Simulation summary

The (001) surface plane of orthorhombic Nb2VSi6 [C222, #21] (6.5 Å slab) was studied in GGA-PBEsol, where its average DOS within approximately ±0.2 eV of the Fermi level equals 0.957 states/eV per atom.